compound & symmetry & method & result \\
\hline
Ti2AuZn & P4/mmm & r2SCAN & free-carrier plasma energy without interband screening 4.92 eV; minimum unscreened ħω_p over polarizations 4.24 eV; lowest bulk plasmon energy 13.52 eV; opaque-surface solar absorptance α_sol 42 %; visible transmittance T_vis at a film thickness of 10 nm 28 %; hyperbolic window width 0.00 eV \\
BiPbPd2 & Cm, #8 & r2SCAN & free-carrier plasma energy without interband screening 4.09 eV; minimum unscreened ħω_p over polarizations 3.43 eV; lowest bulk plasmon energy 10.76 eV; plasmonic figure of merit −ε′/ε″ at 633 nm 0.39; opaque-surface solar absorptance α_sol 33 %; visible transmittance T_vis at a film thickness of 10 nm 18 % \\